{"formula": "ScS", "case": "(110) film, around 11 angstroms thick, outermost scandium swapped out for indium", "xc": "DFT-PBEsol", "average DOS within approximately ±0.2 eV of the Fermi level [states/eV per atom]": 0.269}